Computed values

r²SCAN+rVV10//rev-vdW-DF2 predicts that RhH(PF3)4 adsorbed on H-precovered Rh(111) with 7.6 H atoms per nm² (supercell area of 1.57 nm²) (remark: the same calculation in rev-vdW-DF2 missed its lab check on clean surfaces; the slab's lower magnetic state isn't used) has an E_ads (negative if bound) of -2.52 eV.

HSE06 gives a Co_i center in Al2MgO4 spinel (Δμi = 0 for all elements, relative to the elemental phases) (remark: a lower state may be missing; a hybrid suits this metal reservoir poorly; not checked against measurements) a formation energy ΔEf with the Fermi level at the center of the bandgap of 3.79 eV, a most stable charge state with the Fermi level at midgap of 2 e, a charge-state +3 formation energy (EF at the VB maximum) of -4.31 eV, a charge-state +2 formation energy (EF at the VB maximum) of -3.39 eV, a charge-state +1 formation energy (EF at the VB maximum) of 0.51 eV and a charge-state 0 formation energy (EF at the VB maximum) of 6.85 eV.